DFT results

| crystal | space group | case | functional | average nearest-neighbor outward relaxation at the defect site [Å] | largest host-atom relaxation distance [Å] |
|---|---|---|---|---|---|
| monoclinic Ca2PdPt8Sr | C2/m | neutral Pt_Ca, 36-atom simulation cell | r2SCAN meta-GGA | -0.041 | 0.195 |
| tetragonal NiRh2Ti | P4/mmm | neutral V_Ni, 32-atom simulation cell | r2SCAN meta-GGA | -0.017 | 0.038 |